Calculated properties

Task: estimate the TASK on r²SCAN geometries result for heavily doped AlSb (F-43m) with 3.12% substitution of Al by Cd ([Cd] = 5.4×10²⁰ cm⁻³) (neutral dopant repeated periodically, cell clamped at the dopant-free r2SCAN+rVV10 lattice, SO coupling ignored) (remark: not checked against measurements).
Answer: Ec(L) − E_CBM in the undoped host 0.373 eV, doping-induced shift of the L valley relative to the conduction band edge -0.001 eV, undoped-host Γ-valley offset EΓ − Ec 0.956 eV and conduction valley shift (EΓ − Ec)_doped − (EΓ − Ec)_undoped -0.005 eV

Task: estimate the LAK on r²SCAN geometries result for an O atom (bonded to 1 In, 1 Ga and 1 Zn; 3.42 Å from the defect) at interstitial H (charge -1; as H on metal; nearest metals In at 1.8 Å, Zn at 2.2 Å, In at 2.8 Å, In at 3.2 Å and In at 3.2 Å) in amorphous oxide with a metal composition of In:Ga:Zn = 10:1:1 (remark: such values missed their lab check; a learned potential made the glass; usually not the lowest form at this charge; includes a lasting rearrangement of the glass).
Answer: nuclear quadrupole coupling constant C_Q of ¹⁷O 4.40 MHz

Task: estimate the r²SCAN-D4/SMD//B3LYP-D4 result for the wet-etch step in which aqueous OH⁻ cleaves the Si-Si bond of SiH2-SiH2 in the SiH2(SiH2)4 ring representing amorphous silicon (3 additional explicit H₂O, etchant at 1 mol L⁻¹, associative reaction path) (remark: this method missed its lab check; the change with temperature is unreliable).
Answer: log10(k_Eyring/s⁻¹) per bond at 80 °C with 1 mol/L etchant 3.3

Task: estimate the r²SCAN on r²SCAN+rVV10 geometries result for Se-substituted 2H-WS2 (P63/mmc, 2.08% of S replaced, N_Se = 7.7×10²⁰ cm⁻³) (neutral dopants periodically arranged in the layered bulk, cell fixed to the undoped r2SCAN+rVV10 one, spin-orbit interaction omitted) (remark: not checked against measurements).
Answer: zone-folding-corrected conduction-band group velocity relative to the undoped band's, at the Fermi level that one electron per dopant would give 1, spectral weight retained by the unfolded CB at the energy that one electron per dopant would fill it to 100 %, site-projected CB weight on Se (at the filling level for 1 electron/dopant) 0.7 % and host CB weight on the substitution site before doping (at EF for one electron per dopant) 0.5 %

Q: What does rev-vdW-DF2 give for the band of the umbrella of CH3 bonded to Si (2 modes per cell) at the reacting site after the step O-H* + SiMe3(OEt) → O-SiMe2(OEt)* + CH4 on OH-terminated amorphous SiO2 (4.1 OH nm⁻²) (simulation cell of 1.5 nm²) (remark: such values missed their lab check in r2SCAN+rVV10; one small patch, and a learned potential made the glass; the product may have lower forms)?
A: The harmonic freq. (intensity-weighted avg.) is 1252 cm⁻¹.

Task: estimate the r²SCAN+rVV10//rev-vdW-DF2 result for the reaction O3* → O2* + O* on Rh(211) precovered with 7.5 O per nm² (1.07 nm² cell) (remark: not checked against measurements; a stray imaginary mode, so a lower structure may lie near; an adsorbed state may be short-lived; it may split as it lands; the slab's lower magnetic state isn't used).
Answer: energy of reaction with all species adsorbed separately -1.90 eV

Task: estimate the r²SCAN+rVV10//rev-vdW-DF2 result for the reaction CH2CO* → CH2C* + O* on Ni/Si-terminated NiSi(010) (axes b < a < c) (remark: the same calculation in rev-vdW-DF2 missed its lab check).
Answer: activation barrier relative to the adsorbed reactant 1.64 eV and ETS relative to the gas-phase reactant -1.31 eV

Q: What does HSE06 give for the Ga_{Al}–C_{Al} center in sapphire (aluminum oxide) (charge 0, spin 1/2, about C1 symmetry, nucleus: O with 4 Al at 1.84 to 1.97 Å, 2.57 Å from the atom with the most spin) (remark: this charge is never the stable one)?
A: The spin-up minus spin-down p occupation in the atom's PAW sphere is 0.010 electrons.

Task: estimate the DD-PBE0 on HSE06 geometries result for Al on Hf's site next to W on Hf's site in monoclinic HfO2 [P21/c] (charge 0, spin 1/2, about C1 symmetry).
Answer: integrated spin density summed over all Al sites 0.00 electrons, integrated spin density summed over all Hf sites 0.04 electrons, integrated spin density summed over all O sites 0.22 electrons and integrated spin density summed over all W sites 0.74 electrons

Task: estimate the rev-vdW-DF2//r²SCAN+rVV10 result for the etch step (*Si)(*SiH)2SiI + HI(g) → (*SiH)2SiI2 + *SiH (HI breaking the Si-Si back bond) on H-covered Si(110) with one adatom bound to each topmost Si (in-plane cell area of 1.25 nm²) (remark: r2SCAN+rVV10 missed its lab check on barriers).
Answer: barrier height ΔE‡ above the adsorbed pre-reaction complex 2.27 eV, saddle-point energy relative to the separated-reactant asymptote 2.05 eV, reverse barrier height 2.39 eV and overall activation energy (maximum energy increase from any state to any subsequent state) 2.27 eV

Q: What does optB88-vdW on rev-vdW-DF2 geometries give for an ordered monolayer of the thiol C18H38S (R-SH → RS* + ½ H2, R = octadecyl) on bare TiC(100) (3.57 molecules per nm², 1 per cell) (remark: this kind of calculation missed its lab check; such changes were mostly too negative; noisy by about 0.05 eV)?
A: The Φ_coated − Φ_uncoated is -1.78 eV.

Q: What does r²SCAN ΔSCF on r²SCAN+rVV10 geometries give for a Sn atom (in C4H13N2OSn; bonded to 2 N and O, and to 3 O of the surface) of the adsorbed product of the step O-Sn(NMe2)3* + H2O → O-Sn(NMe2)2(OH)* + HNMe2 (earlier: Sn(NMe2)4 binds at O-H and loses NMe2 as HNMe2) on hydroxylated β-Ga2O3(010) (5.8 terminal OH/nm², 5.8 bridging OH/nm²) (adsorbed at an areal density of 0.73/nm²) (remark: its lab check passed, but had no case like this; its calibration, in a metal, may not carry over; the product may have lower forms)?
A: The Sn 3d5/2 core ionization energy (relative to the vacuum level of the surface with no adsorbate, calibrated using one experimental peak) is 491.68 eV.

Q: What does DLPNO-CCSD(T)/CBS//B3LYP-D4 plus ωB97M-V/SMD solvation give for the aqueous cleavage of the Si-Si bond of SiF3-SiH2SiH3 (a cluster model of silicon) by F⁻ (3 further explicit waters, etchant at 1 mol/L, associative path) (remark: this method missed its lab check; the change with temperature is unreliable)?
A: The log10(k_Eyring/s⁻¹) per bond at 80 °C with 1 mol/L etchant is 1.4.

Q: What does r2SCAN give for diffusion of Cu along the Σ11 (332)[1-10] symmetric tilt GB in fcc Al (remark: this method missed its lab check; may depend on the cell's width)?
A: The Cu interstitial/interstitialcy migration energy, [11-3] direction is 1.55 eV.

Q: What does r²SCAN+rVV10 give for an AlTe monolayer with the GaSe structure on polar monolayer In2S3 with the α-In2Se3 structure (1×1/1×1 supercell, strain on the polar layer, polarization pointing toward GaSe-type AlTe, which sits on the polar layer's fourfold-coordinated side) (remark: not checked against measurements)?
A: The valence band edge vs. the vacuum level above the top surface (at 0.19 of the way along Γ→K) is -5.473 eV, the share of the VBM partial charge density in layer 1 from the bottom is 15 %, the share of the VBM partial charge density in layer 2 from the bottom is 85 %, the conduction band minimum at Γ relative to the top vacuum level is -4.459 eV, the fraction of the CBM probability density in layer 1 from the bottom is 86 % and the fraction of the CBM probability density in layer 2 from the bottom is 14 %.

Task: estimate the LC-ωPBE-D3(BJ)/SMD//B3LYP-D4 result for H3PO4-mediated hydrolytic scission of the Si–O bond in aqueous Si(OH)3-OHf(OH)3 (a molecular model of hafnium silicate) (associative alternative to the lowest reaction path identified, at 1 M etchant with 3 more explicit waters) (remark: this method missed its lab check; the metal has fewer neighbors than in many solids, so may react far more easily than its film; the metal may hold too few waters; forms with a further bridge, which can be much lower, were left out).
Answer: Gibbs free energy barrier at 25 °C (largest rise from the reactants or any preceding minimum) 81.7 kJ/mol

Task: estimate the r²SCAN ΔSCF on r²SCAN+rVV10 geometries result for a C atom (bonded to 3 H and Si; one of 2 alike) of intact adsorbed SiMe2(NMe2)2 on clean (100)-oriented MgO surface (adsorbed at an areal density of 0.71/nm²) (remark: its lab check passed, but had no case like this).
Answer: C 1s core ionization energy (relative to the vacuum level of the surface with no adsorbate, calibrated using one experimental peak) 289.49 eV

Q: What does r²SCAN+rVV10//rev-vdW-DF2 give for the reaction SiH4* + F* → SiH3* + HF* on Si-terminated TaSi2(10-12) precovered with 15.7 F per nm² (1.53 nm² cell) (remark: the same calculation in rev-vdW-DF2 missed its lab check on clean surfaces' barriers; the surface itself rearranges; the layer rearranges into a lower form than its reference; the layer has a lower arrangement that the search missed; the search may have missed a lower arrangement of the layer; may include a further rebuilding of the surface; a lower path, on which other bonds change too, may exist)?
A: The reverse activation barrier from the separately adsorbed products is 1.44 eV.

Task: estimate the HSE06 result for Na_{i} in gallium(III) nitride (GaN) (net charge +1 e).
Answer: on-site IFC of Na (softest axis) 12.0 eV/Å², intermediate principal value of the onsite force-constant tensor Φii of the sodium atom 17.7 eV/Å² and on-site spring constant k_max of sodium in the direction of greatest stiffness 17.7 eV/Å²

Task: estimate the CCSD(T)//ωB97X-D3(BJ) result for the gas-phase dissociative electron attachment e⁻ + NbCl4(NHMe) → NbCl4 + NHMe⁻ (remark: not checked against measurements; some of this molecule's thresholds have a large triples correction).
Answer: reaction threshold energy from thermochemistry at 0 K 2.34 eV

Task: estimate the binary-encounter-Bethe (BEB) theory on G0W0 levels//ωB97X-D3(BJ) result for gaseous CClBr2 (name: dibromochloromethyl radical) (remark: this method missed its lab check).
Answer: peak electron-impact total ionization cross section (TICS) 13.7 Å²

Task: estimate the optB88-vdW//rev-vdW-DF2 result for the reaction MoCl5(g) + 39/4 SiH2I2(g) → MoSi2(s) + 5/4 SiCl4(g) + 13/2 SiHI3(g) + 13/2 H2(g), per MoCl5 consumed (remark: this method missed its lab check, putting depositions too far uphill).
Answer: reaction energy without zero-point or thermal corrections -4.53 eV, reaction Gibbs energy at 200 °C with all gaseous species at partial pressures of 1 bar -5.80 eV, reaction Gibbs energy at 300 °C with all gaseous species at partial pressures of 1 bar -6.03 eV and reaction Gibbs energy at 400 °C with all gaseous species at partial pressures of 1 bar -6.27 eV

Task: estimate the r2SCAN result for interstitial Ga near the a-Al2O3/a-InGaZn4O7 interface (6.7 Å into the amorphous InGaZn4O7 from interface 2, bonded to 5 O at charge +3) (remark: one site in one model; shallow levels aren't counted; includes a wider rearrangement of the stack; the defect moves or rebonds away from this site).
Answer: most stable charge state over the full EF range of the a-InGaZn4O7 bandgap 3 e

Task: estimate the r²SCAN+rVV10 result for a single Ga adatom on 1L-MoSe2 (remark: the program warned about an electronic state).
Answer: shortest adatom–Se bond length at the saddle point of the hop with the lowest activation energy 2.80 angstrom, zTS − z_top(clean) for the lowest-barrier hop 2.18 angstrom, atoms-in-molecules (AIM) charge at the saddle point of the minimum-barrier hop 0.50 e and magnitude of the Hirshfeld atomic spin population N↑ − N↓ of the adatom at the easiest hop's saddle point 0.23 Bohr magnetons